Calculated properties

| Formula | Symmetry | Case | Theory | Remark | Result |
|---|---|---|---|---|---|
| Co2Ni3Cu2Al7 | Amm2 | - | LDA | - | N(E) within ~0.4 eV of E_F 0.390 states/eV per atom |
| Fe3O4 | I41/amd | Re substituting for Fe (6-fold site), 1 in 12 | GGA-PBEsol | doubtful | N(E) within ~0.4 eV of E_F 0.773 states/eV per atom; spin polarization ratio near the Fermi energy -55.53 %; total spin magnetic moment of the cell 46.91 μB; maximum local spin moment 3.757 μB |
| WRh3 | P63/mmc | Ga substituting for W, 16.7% Ga | TASK | - | N(E) within ~0.4 eV of E_F 0.671 states/eV per atom |
| tetragonal NbW₂CrN₂ | P4mm, No. 99 | - | r²SCAN | - | N(E) within ~0.4 eV of E_F 0.343 states/eV per atom |